Computed values

r²SCAN+SOC run on In3Se4 (No. 215), P on the Se site, 1 of 16 replaced finished: density of states within about 0.4 eV of the Fermi level = 0.282 states/eV per atom
BEEF-vdW run on Sn9La2Mg (No. 123), neutral Sn vacancy (site 1 of 4), 24 atoms per supercell, pure elements as reference (remark: doubtful: it includes the strain energy of another functional's geometry) finished: formation energy = 0.21 eV